Calculated properties

## Li(NH3)Cl (P21)
r2SCAN+rVV10 results
ρ: 1.44 g/cc
signed distance to the hull of all other phases (positive above): -25 meV per atom
cohesion energy: 3.43 eV atom⁻¹

## monoclinic NbTeSeBr$_2$ (C2/m, #12)
r2SCAN+rVV10 results
ρ: 5.54 g/cc
signed distance to the hull of all other phases (positive above): 38 meV per atom
cohesion energy: 3.79 eV atom⁻¹

## Fe2MoO6 (P42/mnm)
r2SCAN+U results
ρ: 5.26 g/cc
signed distance to the hull of all other phases (positive above): 43 meV per atom

## monoclinic K$_2$CS$_3$ (C2/c, #15)
DFT (r2SCAN) results
ρ: 1.59 g/cc
cohesion energy: 3.67 eV atom⁻¹

## orthorhombic Na$_2$H$_2$S$_3$O$_{10}$F$_2$ (P2$_1$2$_1$2, #18)
r2SCAN+rVV10 results
ρ: 2.24 g/cc
cohesion energy: 4.10 eV atom⁻¹

## Cu2AuSn (Pmmn)
DFT (r2SCAN) results
ρ: 11.70 g/cc
signed distance to the hull of all other phases (positive above): 74 meV per atom
cohesion energy: 3.61 eV atom⁻¹
N(E$_F$): 0.26 per eV per atom

## hexagonal Gd$_7$Pd$_3$ (P6$_3$mc, #186)
DFT (PBE) results
ρ: 8.47 g/cc
signed distance to the hull of all other phases (positive above): -9 meV per atom
cohesion energy: 4.23 eV atom⁻¹
N(E$_F$): 1.23 per eV per atom

## monoclinic AcCdInO$_4$ (P2$_1$/c, #14)
DFT (r2SCAN) results
ρ: 8.34 g/cc
signed distance to the hull of all other phases (positive above): 92 meV per atom
cohesion energy: 4.88 eV atom⁻¹

## inverse perovskite Sr₃PbN
DFT (r2SCAN) results
ρ: 5.54 g/cc
cohesion energy: 3.36 eV atom⁻¹
N(E$_F$): 0.84 per eV per atom

## tetragonal BaNbO$_2$N (P4mm, #99)
r2SCAN+rVV10 results
ρ: 6.37 g/cc
signed distance to the hull of all other phases (positive above): 27 meV per atom
cohesion energy: 6.49 eV atom⁻¹

## orthorhombic ReIr (Pmma, #51), no spin
DFT (r2SCAN) results
ρ: 21.98 g/cc
cohesion energy: 7.65 eV atom⁻¹
N(E$_F$): 0.45 per eV per atom

## tetragonal BeV$_2$O$_6$ (I$\bar{4}$2d, #122)
DFT (r2SCAN) results
ρ: 2.11 g/cc
signed distance to the hull of all other phases (positive above): 15 meV per atom
cohesion energy: 5.90 eV atom⁻¹

## monoclinic potassium hexafluorocobaltate(III) (P2$_1$/c, #14)
DFT (r2SCAN) results
ρ: 3.10 g/cc
signed distance to the hull of all other phases (positive above): -18 meV per atom
cohesion energy: 4.01 eV atom⁻¹
measured: K3CoF6 (cubic, Fm-3m): density 3.11 g/cm³

## LaZrSbO6 (P6322)
DFT (r2SCAN) results
ρ: 5.66 g/cc
signed distance to the hull of all other phases (positive above): 56 meV per atom
cohesion energy: 6.16 eV atom⁻¹

## orthorhombic VCr$_2$ReB$_4$ (Imm2, #44)
DFT (PBE) results
ρ: 8.90 g/cc
signed distance to the hull of all other phases (positive above): 22 meV per atom
cohesion energy: 6.35 eV atom⁻¹
N(E$_F$): 0.53 per eV per atom

## tetragonal silver hexachlororhenate (I4/m, #87)
r2SCAN+rVV10 results
ρ: 4.42 g/cc
cohesion energy: 3.17 eV atom⁻¹

## monoclinic BaCdAs (C2/m, #12)
DFT (r2SCAN) results
ρ: 5.71 g/cc
cohesion energy: 2.94 eV atom⁻¹

## Fe12NiN4 (Im-3)
DFT (r2SCAN) results
ρ: 7.09 g/cc
signed distance to the hull of all other phases (positive above): 105 meV per atom
cohesion energy: 4.68 eV atom⁻¹
N(E$_F$): 0.40 per eV per atom

## hexagonal VCo$_3$B$_2$ (P6/mmm, #191)
DFT (r2SCAN) results
ρ: 7.28 g/cc
signed distance to the hull of all other phases (positive above): 255 meV per atom
cohesion energy: 5.35 eV atom⁻¹
N(E$_F$): 0.47 per eV per atom

## monoclinic BaThTi$_2$O$_6$ (P2/c, #13)
r2SCAN+U results
ρ: 7.21 g/cc

## rhombohedral NaTlCl$_2$ (R$\bar{3}$m, #166)
r2SCAN+rVV10 results
ρ: 4.69 g/cc
signed distance to the hull of all other phases (positive above): 34 meV per atom
cohesion energy: 3.17 eV atom⁻¹

## monoclinic Rb$_2$CuF$_4$ (P2$_1$/c, #14)
r2SCAN+rVV10 results
ρ: 4.16 g/cc
signed distance to the hull of all other phases (positive above): 65 meV per atom
cohesion energy: 3.86 eV atom⁻¹

## Ba2NbO3(BO3) (R3m)
DFT (r2SCAN) results
ρ: 5.47 g/cc
signed distance to the hull of all other phases (positive above): 112 meV per atom
cohesion energy: 6.36 eV atom⁻¹

## rhombohedral InSiSe$_3$ (R$\bar{3}$, #148)
r2SCAN+rVV10 results
ρ: 5.05 g/cc
signed distance to the hull of all other phases (positive above): -53 meV per atom
cohesion energy: 3.73 eV atom⁻¹